Calculations on Te_Na^{×} in Na1 O2 Rb5 Te1 in P4/mmm, No. 123 (36-atom host supercell, chemical potentials taken from the elemental phases) with r2SCAN+D3(BJ)-ATM yield a defect formation enthalpy ΔHf of -0.49 eV.

With PET-OMat-S (machine-learned potential), we obtain for Al_Co^{×} in Al3 Co2 Hf3 Rh1 in P31m, No. 157 (27-atom host supercell, chemical potentials taken from the elemental phases) a defect formation enthalpy ΔHf of 0.53 eV.

With PBEsol, we obtain for Va_Pb^{×} (site 2 of 4) in ordered PbSnS1.75Se0.25 in Pm, No. 6 (32-atom host supercell, chemical potentials taken from the elemental phases) a defect formation enthalpy ΔHf of 1.45 eV.

Calculations on a neutral Sb vacancy (site 3 of 5) in Ga4AlSb5 in Cm (30-atom cell, from the pure elements) with r2SCAN+rVV10 (remark: doubtful: it includes the strain energy of another functional's geometry) yield a defect formation enthalpy ΔHf of 3.19 eV.

With MACE-MPA-0 (machine-learned potential), we obtain for Va_Sr^{×} (16-fold site) in Ag2 Au9 Sr3 in C2/m, No. 12 (28-atom host supercell, chemical potentials taken from the elemental phases) a defect formation enthalpy ΔHf of 3.39 eV.

With PET-OMat-S (machine-learned potential), we obtain for a neutral In vacancy (site 5 of 5) in In12SnBi3 in P4/mmm (32-atom cell, from the pure elements) a defect formation enthalpy ΔHf of 0.25 eV.

Calculations on Va_Mo^{×} in ordered W0.75Mo0.25C in P-6m2, No. 187 (32-atom host supercell, chemical potentials taken from the elemental phases) with revTPSS (remark: doubtful: it includes the strain energy of another functional's geometry) yield a defect formation enthalpy ΔHf of 6.41 eV.

With HSE06, we obtain for a neutral Al-on-Ti antisite in TiAl3 in R-3m (36-atom cell, Ti-rich) (remark: doubtful: it includes the strain energy of another functional's geometry) a defect formation enthalpy ΔHf of 0.08 eV.

Calculations on H_i^{×} in Co1 Rh1 Zr4 in I422, No. 97 (24-atom host supercell, chemical potentials taken from the elemental phases) with HSE06 (remark: doubtful: it includes the strain energy of another functional's geometry) yield a defect formation enthalpy ΔHf of -0.90 eV.

With TM, we obtain for a neutral S vacancy (site 3 of 7) in TiMo3S7Se in Pm (24-atom cell, from the pure elements) (remark: doubtful: it includes the strain energy of another functional's geometry) a defect formation enthalpy ΔHf of 2.63 eV.

Calculations on Va_Np^{×} in Np1 O1 Se1 in P4/nmm, No. 129 (24-atom host supercell, chemical potentials taken from the elemental phases) with r²SCAN (remark: doubtful: it includes the strain energy of another functional's geometry) yield a defect formation enthalpy ΔHf of 7.43 eV.

Calculations on Va_Pd^{×} in Ca1 Pd2 Sn1 in P63/mmc, No. 194 (32-atom host supercell, chemical potentials taken from the elemental phases) with r2SCAN+rVV10 yield a defect formation enthalpy ΔHf of 1.12 eV.

Calculations on Zr_i^{×} in Rh3 Ti1 Zr2 in Immm, No. 71 (36-atom host supercell, chemical potentials taken from the elemental phases) with r²SCAN yield a defect formation enthalpy ΔHf of 4.51 eV.

Calculations on S_Se^{×} (site 1 of 4) in Nb1 S2 Se2 W1 in Cm, No. 8 (24-atom host supercell, chemical potentials taken from the elemental phases) with HSE06+D3(BJ) (remark: doubtful: it includes the strain energy of another functional's geometry) yield a defect formation enthalpy ΔHf of -0.38 eV.

Calculations on Va_Ag^{×} (site 4 of 4) in Ag7 Cu2 in C2/m, No. 12 (Cu-rich environment, 27 atoms per supercell) with r2SCAN+SOC (remark: doubtful: it includes the strain energy of another functional's geometry) yield a defect formation enthalpy ΔHf of 1.02 eV.

Calculations on Va_Mo^{×} (next to 2 Al, 4 Mo and 2 Ti) in Al1 Mo6 Ti1 in C2/m, No. 12 (24-atom host supercell, chemical potentials taken from the elemental phases) with PBEsol yield a defect formation enthalpy ΔHf of 2.89 eV.